formula, space group, theory, average distance from Ba to its 6 nearest neighbors [Å]
orthorhombic Ba5SrZrO8, "Immm, orthorhombic", DFT-r2SCAN, 2.714